Calculated properties

DFT-r2SCAN run on CeTl3 [Pm-3m] finished: ρ = 11.12 g/cm³, E_compound − E_competing phases = -60 meV/atom, crystal binding energy relative to isolated atoms = 2.91 eV per atom, electronic DOS g(EF) = 0.53 per eV per atom
DFT-r2SCAN run on tetragonal Al1 Ni6 Ta1 [#123] finished: ρ = 10.15 g/cm³, crystal binding energy relative to isolated atoms = 5.35 eV per atom, electronic DOS g(EF) = 0.131 per eV per atom
DFT-PBE run on tetragonal B4 Eu1 Os4 [#86] finished: ρ = 13.72 g/cm³, E_compound − E_competing phases = -15 meV/atom, crystal binding energy relative to isolated atoms = 7.05 eV per atom, electronic DOS g(EF) = 0.77 per eV per atom
r2SCAN+D4 run on orthorhombic Br1 Ga1 Te1 [#62] finished: ρ = 4.75 g/cm³, E_compound − E_competing phases = 5 meV/atom; vs measured: Br1 Ga1 Te1 (phase not stated): density = 4.83 g/cm³
DFT-PBE run on orthorhombic Al4 Pt4 Tm3 [#71] finished: ρ = 11.18 g/cm³, E_compound − E_competing phases = 17 meV/atom, electronic DOS g(EF) = 0.61 per eV per atom
DFT-r2SCAN run on orthorhombic manganese(II) selenite (MnSeO3) [#62] finished: ρ = 4.91 g/cm³, crystal binding energy relative to isolated atoms = 4.19 eV per atom
DFT-r2SCAN run on monoclinic Cr1 O1 Se2 Y1 [#12] finished: ρ = 5.94 g/cm³, E_compound − E_competing phases = 36 meV/atom, crystal binding energy relative to isolated atoms = 5.19 eV per atom, electronic DOS g(EF) = 0.04 per eV per atom
DFT-PBE run on cubic potassium fluoborate (KBF4) [#216] finished: ρ = 2.07 g/cm³, E_compound − E_competing phases = 44 meV/atom, crystal binding energy relative to isolated atoms = 4.94 eV per atom; vs measured: KBF4 (Pnma): density = 2.55 g/cm³ (298 K)